optB86b-vdW predicts that BaHf2As2 (I4/mmm) has a formation energy of -0.8 eV per atom.
DFT (r2SCAN) gives CdSiTeO6 (P312) a formation energy of -1.8 eV per atom.
DFT (r2SCAN) predicts that TiVC2 (P-6m2) (remark: doubtful: it includes the strain energy of another functional's geometry) has a formation energy of -0.6 eV per atom.
PET-MAD-S 1.6 (machine-learned potential) predicts that Sr2Au (Cmce) has a formation energy of -0.5 eV per atom.
TM gives ZrRh2Ag (P4/mmm) a formation energy of -0.5 eV per atom.
DFT (r2SCAN) gives MgCd3S2Te2 (Cm) a formation energy of -0.9 eV per atom.
DFT (LDA) gives ordered Sn0.25Ge0.75Se (P3m1) (remark: doubtful: it includes the strain energy of another functional's geometry) a formation energy of -0.1 eV per atom.
LAK predicts that TiOsGa2 (F-43m) has a formation energy of -0.3 eV per atom.